Simulation summary

Formula; System; Method; Remark; Shift of the top interface's electron barrier from the stoichiometric interface's [eV]
short-circuited Ru(0001)/Hf0.5Zr0.5O2(111)/Ru(0001) capacitor with a polar Pca2_1 film; 6 cation planes thick, ordered alloy, hcp Ru strained to fit the film, abrupt single-domain model, polarization counted from cubic fluorite, with 1/2 O removed for each outermost cation at its top interface, polarized away from the top interface; r2SCAN+rVV10; not checked against measurements; -0.20
short-circuited W(110)/Hf0.5Zr0.5O2(001)/W(110) capacitor with a polar Pca2_1 film; single-domain ordered alloy 8 cation planes thick, atomically sharp interfaces, body-centered cubic tungsten strained to the film, top contact with aluminum replacing every outermost cation and 1/2 oxygen removed per replaced cation, polarization measured from cubic fluorite and directed toward that contact; r2SCAN+rVV10; not checked against measurements; -0.44